InGaZnO₄ (amorphous), O atom (neighbours Ga at 1.87 Å (which has 4 O), Zn at 1.96 Å (4 O), Zn at 2.14 Å (4 O), Ga at 2.24 Å (5 O)), defect-free, melt-quenched sample 6, broadened by 1 eV, energy scale aligned to the experimental peak of ZnO by r2SCAN with half a core hole (remark: not checked against measurements; a learned potential made the glass) → peak absorption cross section at the oxygen K edge (1st peak out of 3) 1.13 Mb, cross section at the 2nd of 3 maxima in the O K-edge NEXAFS 1.09 Mb, O K-edge XANES peak cross-section (peak 3 of 3) 0.45 Mb